Calculated properties

With r2SCAN, we obtain for MgPt<sub>6</sub>Sb (Fm-3m, no. 225) an absorptive part of the interband relative permittivity at 0.5 eV of 33, an absorptive part of the interband relative permittivity at 0.75 eV of 34, an absorptive part of the interband relative permittivity at 1 eV of 32, an absorptive part of the interband relative permittivity at 1.25 eV of 25, an absorptive part of the interband relative permittivity at 1.5 eV of 23 and an absorptive part of the interband relative permittivity at 2 eV of 27.
With r2SCAN, we obtain for Mg<sub>4</sub>Co<sub>7</sub>P<sub>6</sub> (Im-3m, no. 229) an absorptive part of the interband relative permittivity at 0.5 eV of 11, an absorptive part of the interband relative permittivity at 0.75 eV of 16, an absorptive part of the interband relative permittivity at 1 eV of 28, an absorptive part of the interband relative permittivity at 1.25 eV of 32, an absorptive part of the interband relative permittivity at 1.5 eV of 27 and an absorptive part of the interband relative permittivity at 2 eV of 23.
With r2SCAN, we obtain for La<sub>2</sub>Ru<sub>2</sub>Al (Cmce, no. 64) an absorptive part of the interband relative permittivity at 3 eV of 19 and an absorptive part of the interband relative permittivity at 5 eV of 7.0.
With r2SCAN+rVV10, we obtain for In<sub>2</sub>TaNb<sub>2</sub>S<sub>6</sub> (R32, no. 155) an absorptive part of the interband relative permittivity at 0.5 eV of 2.3, an absorptive part of the interband relative permittivity at 0.75 eV of 3.7, an absorptive part of the interband relative permittivity at 1 eV of 5.0, an absorptive part of the interband relative permittivity at 1.25 eV of 2.1, an absorptive part of the interband relative permittivity at 1.5 eV of 4.9 and an absorptive part of the interband relative permittivity at 2 eV of 8.3.